Simulation summary

Crystal	Symmetry	Method	Reuss-averaged bulk modulus B_R at room temperature (ML potential) [GPa]
YZrTi2Si2	P4/nmm, tetragonal	PET-OMat, Reuss's bound at 300 K, on a structure that the potential relaxed and DFT didn't	91.7